Simulation summary

According to ωB97X-D3(BJ), gaseous nBu⁻ (singlet, anion of: butyl radical) (remark: the ion is at best metastable) has a shortest carbon–carbon bond length of 1.527 Å, a maximum carbon-carbon bond distance of 1.540 Å, a r_min(C–H bond) of 1.102 Å and a longest C–H bond distance of 1.129 Å.